DFT results

Formula; Symmetry; System; Method; Remark; Result
Mo2GaC MAX phase; P63/mmc; Nb substituting for Mo, 1 in 16; r2SCAN; -; substitution energy -1.0 eV
TiMnPdCd; Pmmm; -; PET-OMat-S (machine-learned potential); doubtful: the cell and its end members may not have kept one structure; energy of mixing from TiMn2Cd and TiPd2Cd in the P4/mmm structure 3.876 meV/atom
Sb4Te3; R-3m; P substituting for Sb (site 2 of 4), 1 in 32; r²SCAN+rVV10; -; "lattice constant a 4.290 Å; lattice constant c 84.46 Å; mean distance from the doped site to its 6 nearest neighbours 3.016 Å; change in volume per atom -0.603 %"
Tl2MoO4; C2; -; r2SCAN; -; "lattice constant a 10.45 Å; lattice constant b 6.499 Å; lattice constant c 8.043 Å"
SrNi2Si2N; I4/mmm; -; PBEsol; -; "density of states within about 0.2 eV of the Fermi level 0.327 states/eV per atom; shear modulus (Hill average) 59.00 GPa; Young's modulus (Hill average) 154.7 GPa; elastic constant C11 170.7 GPa; elastic constant C12 95.36 GPa; elastic constant C13 110.9 GPa"
Ta4NbMo; Amm2; -; PET-OMAD-S (machine-learned potential); -; formation energy -0.1 eV/atom
SnSi5C6; Pmm2; neutral C vacancy (site 1 of 4), 72-atom cell; optB88-vdW; doubtful; "net spin moment of the cell 0.142 μB; largest spin moment on one atom 0.021 μB"
La4Ni3Sb8; P-4m2; -; HSE06; -; density of states within about 0.4 eV of the Fermi level 0.448 states/eV per atom
NpAl3; Pm-3m; substitutional Nb on the Np site, 1 in 8; HSE06; not the ground state; "density of states within about 0.4 eV of the Fermi level 0.550 states/eV per atom; spin polarisation near the Fermi level 42.74 %; net spin moment of the cell 27.54 μB; largest spin moment on one atom 3.530 μB"
MgHgZn4Te6; Cm; substitutional Al on the Zn site (site 1 of 4), 25% Al; r²SCAN+D3(BJ); -; "calculated widest gap near the Fermi level 1.071 eV; calculated gap between filled and empty levels 0.000 eV"
CaTaGe; P4/nmm; (101)-oriented surface, 10.8 Å film; r2SCAN; -; density of states within about 0.2 eV of the Fermi level 0.546 states/eV per atom
Mg14ZrNi; P-6m2; neutral Mg-site vacancy (next to 10 Mg and 2 Zr), 32-atom cell; PBEsol; -; density of states within about 0.4 eV of the Fermi level 0.545 states/eV per atom
K3NiO2; P42/mnm; (100)-oriented surface, 9.0 Å film; PBEsol; -; magnetic moment 0.2 μB/atom
SrTaF7; P21/m; (010)-oriented surface, 3.6 Å film; LDA; -; electron affinity 3.2 eV
V2Ru3Ir3; P-6m2; substitutional Pt on the Ir site, 1 in 9; r2SCAN; -; "lattice constant a 5.412 Å; lattice constant c 4.295 Å; mean distance from the doped site to its 12 nearest neighbours 2.700 Å; change in volume per atom 0.237 %"
CuZn3Ga; Cmcm; (010) surface, 11.5 Å film; PBEsol; -; surface energy 1.1 J/m2